Calculated properties

PBEsol (partly with r2SCAN force constants) + T-matrix and Boltzmann transport predicts that a Sn-for-Si substitution (Sn_Si) in zinc blende silicon carbide (neutral charge state, defect density 1×10²⁰ cm⁻³) (remark: the same calculation in r2SCAN missed its lab check; may not be converged in the phonon mesh; from a small supercell, whose images affect the defect strongly) has a phonon thermal conductivity at 300 K with mean free paths limited to 20 nm by boundary scattering of 30.5 W/m-K, a phonon thermal conductivity at 300 K with mean free paths limited to 100 nm by boundary scattering of 67.2 W/m-K and a phonon thermal conductivity at 300 K with mean free paths limited to 1000 nm by boundary scattering of 106 W/m-K.